Computed values

According to MACE-MPA-0 (machine-learned potential), In3BNP3 (Cm, No. 8) has a V/N of 19.2 Å3/atom.
According to PET-OMat-S (machine-learned potential), Pd4Ni5 (I4/mmm) has a V/N of 12.9 Å3/atom.
According to HISS, Zn3Al5 (R-3m) has a V/N of 15.8 Å3/atom.
At the DFT-HSE06 level, In6Te2SeS12 (I4/m, No. 87) shows a V/N of 26.5 Å3/atom.